Computed values

## Cd<sub>6</sub>Se<sub>5</sub>Te (space group P31m)
r2SCAN meta-GGA results
conduction-band effective mass: 0.10 m_0

## YLuH2O2S2 (space group Pm)
r2SCAN meta-GGA results
conduction-band effective mass: 1.33 m_0

## FrK<sub>2</sub>Au<sub>3</sub>Bi<sub>2</sub> (space group R-3m)
GAM results
conduction-band effective mass: 0.17 m_0

## ordered InTe<sub>0.5</sub>Se<sub>0.5</sub> (space group P-3m1), 2D sheet, 1 layer
DFT-LDA results
conduction-band effective mass: 0.16 m_0

## Ca<sub>6</sub>HfSe<sub>5</sub>S<sub>3</sub> (space group Fmm2)
HSE06 hybrid DFT results
conduction-band effective mass: 0.54 m_0

## CsHF2 (space group C2/m)
HSE06 hybrid DFT results
conduction-band effective mass: 0.57 m_0

## ScSbS<sub>3</sub> (space group C2/m)
r2SCAN meta-GGA results
conduction-band effective mass: 0.71 m_0

## GaGeSe (space group R-3m)
r2SCAN+rVV10 results
conduction-band effective mass: 0.10 m_0

## MgGaAlSe<sub>2</sub>S<sub>2</sub> (space group C2)
DFT-LDA results
conduction-band effective mass: 0.24 m_0

## CsAlH<sub>2</sub> (space group Cmcm)
vdW-DF results
remark: doubtful
conduction-band effective mass: 0.31 m_0

## SbAsSSe<sub>2</sub> (space group Cm)
LDA (VWN) results
remark: doubtful: the gap is so narrow that the bands may be inverted
conduction-band effective mass: 0.16 m_0

## CaMgSn<sub>2</sub>O<sub>6</sub> (space group R3)
DFT (PBEsol) results
conduction-band effective mass: 0.32 m_0

## Cs4AsP5 (space group Cm)
vdW-DF3-opt1 results
conduction-band effective mass: 0.55 m_0

## Sn<sub>2</sub>PtS<sub>4</sub>Se<sub>2</sub> (space group Cm)
DFT-LDA results
conduction-band effective mass: 0.69 m_0

## ZrSnS<sub>2</sub>Se<sub>2</sub> (space group Pmn2<sub>1</sub>), 2D sheet, 1 layer
rVV10 results
remark: doubtful: the gap is so narrow that the bands may be inverted
conduction-band effective mass: 0.48 m_0

## CaF<sub>2</sub> (calcium fluoride) (space group Fm-3m)
HSE06 hybrid DFT results
conduction-band effective mass: 0.56 m_0

## Cs2RbCr3Se6 (space group Cm)
DFT (PBEsol) results
remark: doubtful
conduction-band effective mass: 0.43 m_0

## Tl<sub>2</sub>PdClBr<sub>3</sub> (space group Amm2)
r2SCAN+SOC results
conduction-band effective mass: 0.78 m_0

## Cu4Sb4SeS3Te4 (space group Pm)
rev-vdW-DF2 results
remark: doubtful: the gap is so narrow that the bands may be inverted
conduction-band effective mass: 0.07 m_0

## MgHgS2 (space group Pna21)
r2SCAN+SOC results
conduction-band effective mass: 0.22 m_0

## Li<sub>2</sub>CdSiTeSe<sub>3</sub> (space group Cm)
r2SCAN meta-GGA results
conduction-band effective mass: 0.20 m_0

## CdMgHg2S3Se (space group Pm)
DFT (PBEsol) results
remark: doubtful: the gap is so narrow that the bands may be inverted
conduction-band effective mass: 0.04 m_0

## BaCaZnN<sub>2</sub> (space group I4mm)
AM05 results
remark: doubtful
conduction-band effective mass: 0.68 m_0

## MoOBrCl<sub>3</sub> (space group P1)
r2SCAN+rVV10 results
conduction-band effective mass: 1.56 m_0